Simulation summary

CsRbK₂Sb₂O₅ (Cm, no. 8) by r2SCAN => effective hole mass 13° away from the [101̄] direction 2.2 mₑ, hole effective mass at 21 degrees from the direction perpendicular to the ab plane 4.0 mₑ, hole effective mass along the b axis 15 mₑ
BaNiAuP (P4/nmm, no. 129) by r2SCAN => resistivity × MFP, worst axis 75.1 ×10⁻¹⁶ Ω m²
Ta₃VCr₇Al (P3m1, no. 156) by r2SCAN => mean atomic volume 13.6 Å3/atom
bixbyite indium sesquioxide by r2SCAN => n-type DOS effective mass 0.21 mₑ, effective density of states in the conduction band at 300 K 2.3e+18 cm^-3, energy separation to the next conduction band 4.11 eV, hole effective mass m_p* 5.5 mₑ, m_h* (DOS) 15 mₑ, effective density of states in the valence band at 300 K 1.4e+21 cm^-3
SrLaSi₂ (Cmcm, no. 63) by r2SCAN => relative change in magnetic moment per unit volumetric strain, (dM/M)/(dV/V) 2.13, incompressibility K 45.9 GPa
Sr₂AlSiP (P2₁/m, no. 11) by r²SCAN+rVV10 => Al 3p orbital occupancy per atom 2.1, Si 3p orbital occupancy per atom 3.7, Si 3p-band center vs. VBM (occupied states) -1.46 eV, P 3p orbital occupancy per atom 4.6, P 3p-band center vs. VBM (occupied states) -1.98 eV
Ca₂Pd₅InAl₂ (P4/mbm, no. 127) by r2SCAN => imaginary part of the interband dielectric function at 0.5 eV 95, imaginary part of the interband dielectric function at 0.75 eV 57, imaginary part of the interband dielectric function at 1 eV 43, imaginary part of the interband dielectric function at 1.25 eV 35, imaginary part of the interband dielectric function at 1.5 eV 20, imaginary part of the interband dielectric function at 2 eV 12
Ca₂AlSi₃ (Imm2, no. 44) by r2SCAN => Si–Si nearest-neighbor distance 2.31 Å, distance between the nearest aluminum and silicon atoms 2.40 Å, distance between the nearest calcium and silicon atoms 3.11 Å
Ti₃Ir₂Pd (P4/mmm, no. 123) by r2SCAN => relative change in magnetic moment per unit volumetric strain, (dM/M)/(dV/V) 1.97, incompressibility K 205 GPa
C₁₂H₁₄Cl₂N₂OSZn (P1̄, no. 2) by r²SCAN+rVV10 => average Bader charge of N -1.34 e, average Bader charge of H 0.10 e, average Bader charge of Zn 1.26 e, average Bader charge of C 0.13 e, average Bader charge of O -1.33 e, average Bader charge of S 1.24 e
Li₃Ce₂HfS₆ (C2/m, no. 12) by HSE06 => theoretical electronic band gap 0.00 eV
Rb3WH7 (Fmm2) by HSE06 => magnitude of the largest W magnetic moment within atomic spheres 0.58 μB
NiPd₂Cu₃ (P4/mmm, no. 123) by r2SCAN => Ni 3d orbital occupancy per atom 8.9, occupied Ni 3d band center relative to the Fermi level -1.66 eV, Pd 4d orbital occupancy per atom 9.5, occupied Pd 4d band center relative to the Fermi level -2.61 eV, Cu 3d orbital occupancy per atom 9.8, occupied Cu 3d band center relative to the Fermi level -2.39 eV
La2MgIr3Sn4 (P-4m2) by r2SCAN => mean atomic volume 22.8 Å3/atom
CrPt₄Cu₃ (I4/mmm, no. 139) by r2SCAN => Cr atomic magnetic moment μ(Cr) 2.93 μB
C₃₄H₁₈O₂₀Sr₅ (P1̄, no. 2) by r²SCAN+rVV10 shifted to the HSE06 gap => refractive index for 589 nm light polarised at an angle of 22° to the b-axis 1.67, index of refraction at 37° to the a-axis for a wavelength of 589 nm 1.80, refractive index at 589 nm for light polarized nearly perpendicular to the ab plane 1.89
YCoC (P4/mmm, no. 123) by r2SCAN => zz component of the Y electric-field-gradient tensor in its principal axis system 15.0 ×10²¹ V/m², (V_xx − V_yy)/V_zz at the Y site 0.00, zz component of the Co electric-field-gradient tensor in its principal axis system -8.21 ×10²¹ V/m², (V_xx − V_yy)/V_zz at the Co site 0.00, absolute value of eQV_zz/h at the cobalt nucleus 83.3 MHz, Co NQR frequency ν_NQR (highest line) 17.9 MHz
La₂GeI₂ (R3̄m, no. 166) by r²SCAN+rVV10 => bulk modulus B 24 GPa
CsLi₂TeI (I4mm, no. 107) by r²SCAN + spin-orbit coupling => magnitude of the valence-band spin splitting 0.00 meV, SOC-induced conduction-band spin splitting 0.00 meV
K₂RhNp₃O₁₂ (P1, no. 1) by r²SCAN+U => zz component of the Rh electric-field-gradient tensor in its principal axis system -15.2 ×10²¹ V/m², (V_xx − V_yy)/V_zz at the Rh site 0.25
Ni₅PdSe₁₂ (C2/m, no. 12) by r²SCAN+rVV10 => enthalpy of formation -0.33 eV atom⁻¹
MnIn₂VCl₆ (P1̄, no. 2) by r²SCAN+U => zz component of the Mn electric-field-gradient tensor in its principal axis system 1.06 ×10²¹ V/m², (V_xx − V_yy)/V_zz at the Mn site 0.07, absolute value of eQV_zz/h at the manganese nucleus 8.47 MHz, Mn NQR frequency ν_NQR (highest line) 2.54 MHz, zz component of the In electric-field-gradient tensor in its principal axis system -1.71 ×10²¹ V/m², (V_xx − V_yy)/V_zz at the In site 0.03
Fe₄Co (R3̄m, no. 166) by r2SCAN => mean atomic volume 11.5 Å3/atom
Y₃MgPd₂CuAl₂ (Amm2, no. 38) by r2SCAN => Y 4d partial density of states at the Fermi level per eV per Y atom 0.91, Pd 4d partial density of states at the Fermi level per eV per Pd atom 0.16, Cu 3d partial density of states at the Fermi level per eV per Cu atom 0.099, Al 3p partial density of states at the Fermi level per eV per Al atom 0.62